First-principles data

PBE predicts that ordered Cs0.5Li0.5Ta0.5Nb0.5O3 in R3m, No. 160 (remark: doubtful: it includes the strain energy of another functional's geometry) has a formation energy of -2.48 eV per atom.
LDA predicts that MoNbS3Se in P3m1, No. 156 (remark: doubtful: it includes the strain energy of another functional's geometry) has a formation energy of -1.05 eV per atom.